r2SCAN with semicore states gives a Zn atom (bonded to 4 O at 1.88 to 2.02 Å) in InGaZnO$_4$ in a low-density amorphous state at 5.24 g/cm³ (quenched sample no. 1, free of defects) (remark: such values missed their lab check; a learned potential made the glass) an electric quadrupole interaction constant C_Q(⁶⁷Zn) of -19.6 MHz.

DFT (r2SCAN) predicts that rhombohedral lithium metatantalate in R3c, #161 (LiNbO$_3$ structure, under uniaxial compressive stress along [0001]) (remark: past the first instability in r2SCAN) has a lateral strain normal to both the load axis and [2$\bar{1}$$\bar{1}$0] at 14% axial compression of 4.6 %, a lateral strain normal to both the load axis and [2$\bar{1}$$\bar{1}$0] at 16% axial compression of 5.2 %, a lateral strain normal to both the load axis and [2$\bar{1}$$\bar{1}$0] at 18% axial compression of 5.8 %, a lateral strain normal to both the load axis and [2$\bar{1}$$\bar{1}$0] at 20% axial compression of 6.2 %, a lateral strain normal to both the load axis and [2$\bar{1}$$\bar{1}$0] at 22% axial compression of 6.3 % and a lateral strain normal to both the load axis and [2$\bar{1}$$\bar{1}$0] at 24% axial compression of 6.1 %.

DFT (r2SCAN) gives cubic elemental silicon in Fd$\bar{3}$m, #227 (sheared along [110] on (001), cell otherwise free to relax) a length of the most stretched Si–Si bond at 17.5% shear strain of 2.461 Å, a length of the most stretched Si–Si bond at 21% shear strain of 2.479 Å, a length of the most stretched Si–Si bond at 24.5% shear strain of 2.499 Å, a length of the most stretched Si–Si bond at 28% shear strain of 2.514 Å, a length of the most stretched Si–Si bond at 29.8% shear strain of 2.520 Å and a length of the most stretched Si–Si bond at 31.5% shear strain of 2.519 Å.

HSE06 (relaxed in HSE06) predicts that O interstitial in amorphous In-Zn-O (In:Zn = 1:2) (at a site where it rests at charge 0 as a peroxide ion, with O bonded to Zn at 2.00 Å, Zn at 2.07 Å, In at 2.24 Å, and O bonded to In at 2.19 Å, In at 2.51 Å) (remark: a learned potential made the glass; not checked against measurements, and a related check on crystals missed; one site in one model; a lower form of another sort isn't counted) has an E$_c$ − ε(0/-) of 0.03 eV, an E$_c$ − ε(-/2-) of 1.51 eV, an ε(0/-) − E$_v$ of 2.16 eV and an ε(-/2-) − E$_v$ of 0.69 eV.

PBEsol ΔSCF on r2SCAN+rVV10 geometries gives a C atom (bonded to 3 H and Ga; C-Ga 1.98 Å) of intact adsorbed GaMe3 on bare (0001) surface of α-Al$_2$O$_3$ (adsorbate coverage of 0.73 per nm²) (remark: not checked against measurements; at best metastable, as a reacted form is lower) a shift in carbon 1s binding energy from that of carbon bonded to 3 H and Ga in trimethylgallium vapour of -0.48 eV.

r2SCAN+rVV10 with HSE06 band edges predicts that substitutional cerium on the molybdenum site in molybdenite (moly disulfide) in P6$_3$/mmc, #194 (dopant-favourable growth limit, (Δμ_Ce, Δμ_Mo) = (-6.04, -2.77) eV with respect to the elements) (remark: not converged with the cell's size; a lower state may be missing; not checked against measurements) has a formation energy (charge 0, Fermi level at VBM) of 4.19 eV.

r2SCAN+rVV10 predicts that the etch step *WF3 + *F → WF4(g) (the W is an adatom, and takes F from the terrace) on W(110) with 8.0×10¹⁴ cm⁻² F adsorbed on the terrace (1.13 nm² slab cell) has a Bader atomic charge of the reacting fluorine atom in the transition-state structure of -0.73 e.

harmonic transition-state theory on r2SCAN+rVV10//rev-vdW-DF2 predicts that the reaction SiI3OC(CH3)(CHC(CH3)(O))* → acac* + SiI3* on Si-terminated CoSi2(111) (acac: acetylacetonate) (remark: the same calculation in rev-vdW-DF2 missed its lab check on barriers; only an estimate, as no saddle converged) has a log10(k$_{rev}$/s⁻¹) at 300 °C, per site at unit coverages of -0.7 and a log10 of the reaction probability per incident gas molecule at 300 °C of 0.0.

ωB97X-D3(BJ) gives the post-reactive complex for NbBr$_5$ + AlH(CH$_3$)$_2$ → NbHBr$_4$ + Al(CH$_3$)$_2$Br (ligand exchange, gas phase) (spin multiplicity 1) a S$_{rel}$ (298 K, 1 bar, separated reactants as zero) of -162.6 J/(mol K), a Br–Al bond length (additional bond between the reactants) of 2.45 Å, a MBO of the extra Br–Al bond between the two reactants of 0.57 and a q$_{Hirshfeld}$ (first reactant fragment) of 0.06 e.

DFT (r2SCAN) gives an O atom (bonded to 1 In and 2 Ga at 1.86 to 2.06 Å) in amorphous phase of In-Ga-Zn-O with 1:2:1 cation stoichiometry (quenched sample no. 3, free of defects) (remark: such values missed their lab check; a learned potential made the glass) a ¹⁷O quadrupolar coupling constant C_Q of 5.48 MHz and a η (EFG) of 0.69.

r2SCAN+rVV10 gives SiH$_4$ on clean GaN(10$\bar{1}$0) (adsorbed without dissociation, 1.01/nm²) (remark: at best metastable, as a reacted form is lower in r2SCAN+rVV10) a surface deformation energy of 0.04 eV, an adsorbate strain energy (distortion/interaction analysis) of 0.06 eV, an interaction energy of the deformed adsorbate and surface of -0.60 eV, an E$_{ads}$,nl (nonlocal dispersion part of the adsorption energy) of -0.18 eV, a change in zero-point energy upon adsorption of 0.04 eV and a highest harmonic wavenumber of the adsorbate of 2288 cm⁻¹.

r2SCAN on r2SCAN+rVV10 geometries predicts that the reaction Si-O + H2O → Si-OH + H-O of one molecule with one Si-O bond in a-CaMgSi$_2$O$_6$ (attack at Si with 4 O nearest neighbors, breaking a typical 1.62 Å bond to O, which has 1 Si and 2 Ca neighbors and bond angles of 94° and 108° with that bond) (remark: not checked against measurements; a learned potential made the glass; other bonds change too; the search is unsure in glasses with a metal) has an E(pre-reaction complex) − E(empty glass) − E(free molecule) of 0.14 eV.

rev-vdW-DF2//r2SCAN+rVV10 predicts that the reaction C3H7O* → C3H6 + O* + H* at a full inhibitor layer of isopropanol (bound by iPrOH + OH* → C3H7O* + H2O; 5.0 per nm²) on amorphous HfO2 with 6.7 OH per nm² (1.19 nm² cell) (remark: r2SCAN+rVV10 missed its lab check on layers' densities and losses; one patch of a glass that a learned potential made) has a heat of reaction at the DFT energy level (ΔE), to adsorbed products of 0.75 eV, an E$_{rxn}$, separated final state of 1.04 eV and a byproduct desorption energy, E$_{des}$ of 0.29 eV.

CCSD(T)//ωB97X-D3(BJ) predicts that the electron-attachment-induced fragmentation of vapor-phase InH$_3$ into InH$_2$⁻ and neutral H (remark: not checked against measurements) has a thermochemical threshold E$_{th}$(0 K) of 1.63 eV.

ωB97M-V//ωB97X-D3(BJ) predicts that the gas-phase dissociative ionization e⁻ + SiF3(OMe) → SiF2(OMe)⁺ + F + 2 e⁻ (remark: not checked against measurements) has a thermochemical threshold E$_{th}$(0 K) of 14.81 eV.

r2SCAN+rVV10 gives an O atom (bonded to H, and to 2 Al and Ni of the surface) of intact adsorbed OH on clean (110) surface of NiAl (adsorbate coverage of 1.08 per nm²) a r(O-H) of 0.97 Å, an oxygen–aluminum bond distance to the surface of 1.94 Å, an oxygen–nickel bond distance to the surface of 2.19 Å and a z − z(top heavy atom of the adsorbate-free surface) of 1.2 Å.

r2SCAN-D4//rev-vdW-DF2 gives gaseous BeCl2 in the saturated vapor over solid BeCl2 (chain structure, space group Ibam, 2 formula units per primitive cell) (remark: the same calculation in rev-vdW-DF2 missed its lab check on differences between like compounds; melting and decomposition are ignored) a mole fraction in the saturated vapor at a total pressure of 1 Torr of 0.57.

RPBE//rev-vdW-DF2 gives an overlayer of O atoms on ε-TaN(10$\bar{1}$1) (N termination) (slab cell with a surface area of 1.12 nm²) (remark: not checked against measurements) an average formation energy per adsorbate with respect to O$_2$ gas, 0.9 adsorbates/nm² of -4.27 eV, an average formation energy per adsorbate with respect to O$_2$ gas, 3.6 adsorbates/nm² of -4.20 eV and an average formation energy per adsorbate with respect to O$_2$ gas, 5.4 adsorbates/nm² of -3.78 eV.

PBEsol ΔSCF on r2SCAN+rVV10 geometries gives a C atom (in C9H9O3Ru; bonded to 2 H, C and Ru, and to Ru of the surface) of the adsorbed product of the step Ru(dmbd)(CO)3 → C9H9O3Ru* + H* (Ru(dmbd)(CO)3 dissociates at a C-H bond of one of the diene's methyls; dmbd = 2,3-dimethylbutadiene) on clean (0001) surface of ruthenium (adsorbate coverage of 0.99 per nm²) (remark: not checked against measurements; the product may have lower forms) a core-level C 1s binding-energy shift (relative to C bonded to 2 H, C and Ru in gaseous Ru(dmbd)(CO)3, after adding the adsorbate-free surface's work function) of -0.62 eV.

r2SCAN-D4//ωB97X-D3(BJ) gives the product complex of the gas-phase ligand exchange Ir(acac)(CO)2 + BCl3 → IrCl(CO)2 + BCl2OC(CH3)(CHC(CH3)(O)) (singlet; acac: acetylacetonate) (remark: not checked against measurements) an enthalpy relative to the separated reactants at 298 K of -121.9 kJ mol⁻¹.

BEEF-vdW on rescaled rev-vdW-DF2 geometries predicts that atomic P on the Ni-terminated δ-Ni2Si(100) surface (axes b < a < c, 1.9 P atoms/nm², most stable site) (remark: the same calculation in rev-vdW-DF2 missed its lab check on pure metals; the clean slab may be magnetic) has an adsorption energy of P relative to gas-phase PH$_3$ − 3/2 H$_2$ (negative = exothermic) of -1.30 eV.

CCSD(T)//ωB97X-D3(BJ) predicts that the gas-phase dissociation PbMe2 → PbMe + CH3 (remark: not checked against measurements) has a D_0 of 1.88 eV.

r2SCAN-D4//ωB97X-D3(BJ) predicts that the dissociative attachment process e + NClBr → Br⁻ + NCl in the gas phase (remark: not checked against measurements) has a thermochemical threshold E$_{th}$(0 K) of -1.81 eV.

HSE06-D3(BJ)//r2SCAN+rVV10 gives the reaction Mg* + F* + SiBr4(g) → MgBr* + SiFBr3(g) at a top Mg atom (originally bonded to 5 F) on (110) surface of MgF$_2$ (1.58 nm² slab cell) (remark: not checked against measurements; a state may be metastable) a reaction energy of the ligand uptake step of 0.37 eV.